Computed values

Si-I, Co at an interstitial site neighboring a C substitutional (Co<sub>i</sub>–C<sub>Si</sub>), charge 0, spin 1/2, about C2v symmetry, nucleus: Si with 4 Si at 2.35 to 2.40 Å and 1 Co at 2.50 Å, 2.5 Å from the atom with the most spin by r²SCAN on HSE06 geometries → atomic spin population (Voronoi partitioning) -0.023 electrons
amorphous In-Zn mixed oxide with a molar In-to-Zn ratio of 1:5, Zn atom (bonded to 5 O; to 4 O without the defect; 2.46 Å from the defect) at an O vacancy holding two H (charge +2; as one H on metal and a hydroxyl; the missing O was bonded to 1 In and 3 Zn; nearest metals Zn at 1.9 Å, Zn at 2.2 Å, In at 2.3 Å, Zn at 2.8 Å and Zn at 3.1 Å) by HSE06 on r²SCAN geometries (remark: such values missed their lab check; a learned potential made the glass) → zinc-67 quadrupolar coupling C_Q 16.0 MHz
β-Si3N4 in P63/m, Re on Si's site, net spin 1 μB at charge -4 and 2 μB at charge -5, in a metastable form at charge -4 by DD-r²SCAN (remark: one charge is never the lowest (negative U); a lower electronic state was found; an unsure charge correction; such values missed their lab check) → free-to-bound emission linewidth at 0 K (electron capture in charge state -4) 0.51 eV, emission FWHM at 0 K for hole capture in charge state -5 0.50 eV
amorphous indium gallium zinc oxide with an atomic ratio of In:Ga:Zn = 5:1:6, In atom (bonded to 5 O; 2.96 Å from the defect) at interstitial H (charge -1; as H on metal; nearest metals Zn at 1.7 Å, In at 2.0 Å, In at 2.8 Å, In at 3.0 Å and Zn at 3.1 Å) by HSE06 on r²SCAN geometries (remark: such values missed their lab check, which had only other elements; a learned potential made the glass; usually not the lowest form at this charge) → ¹¹⁵In quadrupole coupling C_Q (eQV_zz/h) -176 MHz
free-standing (10-11) film of 2 cation layers cut from hexagonal (P-3m1) La2O3, 3.9 x 3.9 x 6.1 Å reference cell for hkl, uncovered surfaces by r²SCAN+rVV10 (remark: not checked against measurements; the film left that phase as it relaxed, and what it became depends on the search) → half the slab's total excess 2D stress along the 3.93 Å lattice vector (tensile positive) 1.81 N/m, excess stress per surface transverse to the 3.93 Å cell edge (positive values tensile) 0.97 N/m, absolute excess shear stress per surface along the 3.93 Å lattice vector 0.01 N/m
S_N at the 180° (10-10) domain wall in wurtzite AlN, zigzag IDB*, defect charge +1 e, 1 defect/93 Å² of domain wall by HSE06 on r²SCAN+rVV10 geometries (remark: not checked against measurements; uncorrected for its images' field, which can attract the wall) → absolute energy difference between the two domains 0.000 eV
gas-phase reaction HfH4 + NH3 → HfH3(NH2) + H2 by PBE0-D3(BJ) (remark: not checked against measurements) → ΔH_298K for the reaction -131.7 kJ/mol, entropy of reaction, ΔS<sub>rxn</sub> (T = 298 K, P = 1 bar) 6 J/(mol K)
InGaZnO4 in P2/m, Li on Zn's site next to a vacancy of O, Ga and Zn ordered in rows, charge 0, spin 1/2, on the O site with 3 In and 1 Zn at a mean 2.12 Å, about Cs symmetry, nucleus: In with 5 O at 2.13 to 2.21 Å, 3.38 Å from the atom with the most spin, mean of 2 alike by DD-PBE0 on HSE06 geometries (remark: this charge is never the stable one; the isotropic part lacks core polarization) → indium-115 isotropic HFC constant 963 MHz, axial component of the ¹¹⁵In hyperfine tensor, (A∥ − a<sub>iso</sub>)/2 28.3 MHz